At the HSE06-D3//r²SCAN+rVV10 level, atomic Cl adsorbed on 4H-SiC(0001), with one H on each top Si atom (coverage 1.02 per nm², reacted: HCl (with H from the surface, unbound)) (remark: not checked against measurements) shows a reactive adsorption energy (against half a free Cl2 molecule) of 0.43 eV.